{"compound": "cubic ordered Ga₀.₈₇₅Al₀.₁₂₅As", "space_group": "F4̄3m", "system": "Rh_Al, ordered phase of the alloy", "method": "DD-RSH-CAM", "d_NN(Rh–As) at q = -2 [angstrom]": 2.41, "off-center displacement of Rh (charge state -2) [angstrom]": 0.15}